DFT results

With DFT-r2SCAN, we obtain for CoPa2S6 in P21/c a magnetization M of 0.11 μ_B/atom. With r2SCAN+U, we obtain for Cs$_2$NaUBr$_6$ in No. 225 a magnetization M of 0.30 μ_B/atom. Calculations on Pd9Pt2Sb in P4/mmm with DFT-r2SCAN yield a magnetization M of 0.00 μ_B/atom. With DFT-r2SCAN, we obtain for Ti2IrAuAl2 in P-6m2 a magnetization M of 0.00 μ_B/atom. With r2SCAN+U, we obtain for PbCuF$_5$ in No. 2 a magnetization M of 0.00 μ_B/atom. Calculations on NbMo$_2$O$_6$ in No. 102 with r2SCAN+U yield a magnetization M of 0.00 μ_B/atom. With r2SCAN+U, we obtain for Ba3Ta4MoO15 in P4/mbm a magnetization M of 0.00 μ_B/atom. Calculations on Mg$_2$Ga$_3$CrS$_8$ in No. 166 with DFT-r2SCAN yield a magnetization M of 0.00 μ_B/atom. Calculations on Sr$_3$ZnN in No. 221 with r2SCAN+rVV10 yield a magnetization M of 0.00 μ_B/atom. Calculations on Ce$_4$MoO$_{10}$ in No. 166 with r2SCAN+U yield a magnetization M of 0.13 μ_B/atom. With r2SCAN+rVV10, we obtain for Rb2UZr2Se6 in C2/m a magnetization M of 0.34 μ_B/atom. Calculations on Na5CuF8 in Cmmm with DFT-r2SCAN yield a magnetization M of 0.14 μ_B/atom.